hexagonal Laves phase ScFe2, -1% biaxial strain in the (10-10) plane
functional: GGA-PBEsol
N(E) within ~0.4 eV of EF: 0.961 states/eV per atom
spin polarisation in the vicinity of the Fermi level: 2.41 %
max. atomic spin moment ms: 1.434 Bohr magnetons
strain energy: 2.479 meV per atom
mean biaxial stress (tension positive): -2.657 GPa

Ag5CuSn2 (P21/m), +2.4% uniaxial strain along [001], other dimensions held
functional: GGA-PBEsol
N(E) within ~0.4 eV of EF: 0.260 states/eV per atom
strain energy: 3.753 meV per atom
σ (uniaxial, tension positive): 2.907 GPa

MoGe2 (Pnma), +1.2% uniaxial strain along [100]
functional: r²SCAN
N(E) within ~0.4 eV of EF: 0.127 states/eV per atom

TaNb2Ru9 (P4/mmm), -1.6% uniaxial strain along [110]
functional: optB88-vdW
N(E) within ~0.4 eV of EF: 1.099 states/eV per atom